Simulation summary

formula, symmetry, case, functional, remark, total spin magnetic moment of the cell [μB], largest on-site spin moment [μB]
Ga2SeS, P-6m2, "Cl substituting for S, 1 in 8", HSE03, doubtful, 0.500, 0.041